DFT results

| Formula | System | Theory | Minimum bond distance r<sub>min</sub>(Cu–Cu) [Å] | Maximum bond distance r<sub>max</sub>(Cu–Cu) [Å] | Distance from surface Cu to the bonded C atom of the adsorbate [Å] |
|---|---|---|---|---|---|
| pristine copper (111) substrate | surface Cu atom (bonded to 9 Cu, and to C of the adsorbate; 0.1 Å above the adsorbate-free surface's top heavy atom; one of 3 alike) beside intact adsorbed benzaldehyde, adsorbate coverage of 1.14 per nm² | r2SCAN+rVV10 | 2.49 | 2.66 | 2.22 |